DFT results

1. Al2InAsSb2 in No. 8: DFT (PBEsol) directionally averaged hole effective mass (harmonic mean) 0.122 m_0, G_Hill 28.30 GPa, aggregate Young's modulus Y (VRH) 72.36 GPa, Voigt-Reuss-Hill Poisson ratio ν_VRH 0.279, estimated Vickers hardness (empirical correlation) 4.273 GPa
2. cubic perovskite rubidium lead bromide, at 2 gigapascals: SCAN directionally averaged hole effective mass (harmonic mean) 0.122 m_0
3. SnPI in No. 8, +1.12% shear deformation between [010] and [001]: DFT-LDA directionally averaged hole effective mass (harmonic mean) 0.611 m_0
4. Zn2SnGeO6 in C2/m, +1% uniaxial strain along [001]: DFT (PBEsol) (remark: doubtful) directionally averaged hole effective mass (harmonic mean) 1.432 m_0
5. lead zirconate (PbZrO3) in No. 38, (010)-plane biaxial strain: -0.8%: DFT (PBEsol) directionally averaged hole effective mass (harmonic mean) 0.555 m_0, strain energy 1.462 meV per atom, average in-plane stress (σ_xx + σ_yy)/2 (tensile > 0) -1.786 GPa
6. Al2GaInO6 in No. 8: DFT-LDA directionally averaged hole effective mass (harmonic mean) 4.746 m_0
7. palladium ditelluride (PdTe2), isolated sheet: DFT (PBEsol) (remark: doubtful) directionally averaged hole effective mass (harmonic mean) 1.128 m_0
8. barium indium niobate (Ba2InNbO6) in No. 123: WC directionally averaged hole effective mass (harmonic mean) 0.644 m_0
9. InScZnO4 in R3m: DFT-LDA directionally averaged hole effective mass (harmonic mean) 1.985 m_0, G_Hill 56.09 GPa, aggregate Young's modulus Y (VRH) 151.6 GPa, single-crystal elastic constant C11 267.4 GPa, single-crystal elastic constant C12 168.8 GPa
10. Ag2MgHgAs2S6 in P1, -0.75% uniaxial strain along [100]: DFT (PBEsol) directionally averaged hole effective mass (harmonic mean) 0.871 m_0, strain energy 0.221 meV per atom, uniaxial tensile stress (negative in compression) -0.424 GPa
11. CaMgNCl in I-4m2: PBE+rVV10L (remark: doubtful) directionally averaged hole effective mass (harmonic mean) 2.791 m_0
12. Al4Se3S in No. 156, (0001)-plane biaxial strain: +1.6%: r2SCAN+D3(BJ) directionally averaged hole effective mass (harmonic mean) 0.536 m_0, strain energy 4.720 meV per atom, average in-plane stress (σ_xx + σ_yy)/2 (tensile > 0) 1.952 GPa
13. ZnMgO2 in No. 156: DFT (PBEsol) (remark: doubtful) directionally averaged hole effective mass (harmonic mean) 0.738 m_0
14. Mo2WS4Se2 in No. 156, ε_[1-100] = +0.75%, uniaxial: rev-vdW-DF2 directionally averaged hole effective mass (harmonic mean) 0.921 m_0, strain energy 0.605 meV per atom, uniaxial tensile stress (negative in compression) 1.465 GPa
15. InNaTe2 in No. 140: DFT (PBE) directionally averaged hole effective mass (harmonic mean) 0.470 m_0
16. Ba3HfZr2O9 in Cmmm: DFT (PBEsol) (remark: doubtful) directionally averaged hole effective mass (harmonic mean) 1.165 m_0
17. MnSbS3 in C2/m: rev-vdW-DF2 directionally averaged hole effective mass (harmonic mean) 0.604 m_0, largest local spin magnetic moment μ_spin 2.510 μ_B
18. zinc silicon nitride (ZnSiN2) in No. 160: DFT (PBEsol) directionally averaged hole effective mass (harmonic mean) 0.563 m_0, G_Hill 93.26 GPa, aggregate Young's modulus Y (VRH) 239.6 GPa, single-crystal elastic constant C11 336.2 GPa, single-crystal elastic constant C12 121.8 GPa
19. Ga2AlP3 in Cmc21, +2.4% biaxial strain in the (100) plane: DFT (PBEsol) directionally averaged hole effective mass (harmonic mean) 0.289 m_0, strain energy 12.57 meV per atom, average in-plane stress (σ_xx + σ_yy)/2 (tensile > 0) 4.159 GPa
20. MgZnSe2 in R3m: TASK directionally averaged hole effective mass (harmonic mean) 0.460 m_0
21. AlGaInP3 in No. 156, (0001)-plane biaxial strain: +1%: TASK directionally averaged hole effective mass (harmonic mean) 0.301 m_0
22. cubic CsSnBr3 in Pm-3m, +2% uniaxial strain along [110], other dimensions held: GLLB-SC directionally averaged hole effective mass (harmonic mean) 0.118 m_0
23. MoV2O8, isolated sheet, uniaxial ε = +1% along the shortest lattice translation: DFT (r2SCAN) directionally averaged hole effective mass (harmonic mean) 5.306 m_0, strain energy 0.615 meV per atom, in-plane uniaxial stress (+ tensile, − compressive) 0.615 N/m
24. Sn3SiO8 in P2/m, at 20 GPa: GLLB-SC directionally averaged hole effective mass (harmonic mean) 2.277 m_0